compound  case  theory  remark  estimated outward translational kinetic energy of emitted CuBr far from the surface, given a recoil of 5.29 eV [eV]  estimated outward translational kinetic energy of emitted CuBr far from the surface, given a recoil of 7.147 eV [eV]
initially bare Cu(111), then modified (added Br: 1.5 per nm²)  recoil ejection of CuBr from the surface, kick along the outward normal to the group CuBr as a whole with ligands that it shared with its neighbours, which has 9 Cu-Cu and 2 Br-Cu bonds to the surface and whose Cu lies 2.02 Å below the highest atom, 0.66 nm² cell at 0 K  r2SCAN molecular dynamics  not checked against measurements  0.24  2.26